Simulation summary

GaInO$_{4}$Zn [No. 10], substitutional N impurity at the O site paired with a substitutional N impurity at the O site ($\mathrm{N_{O}}$–$\mathrm{N_{O}}$), Ga and Zn ordered in rows, charge +3, C1 symmetry, atom: one of the defect's two N, with 1 N and 1 In as neighbours | r2SCAN (remark: further local modes may be missing) | valence angle ∠(N–N–In): 120 °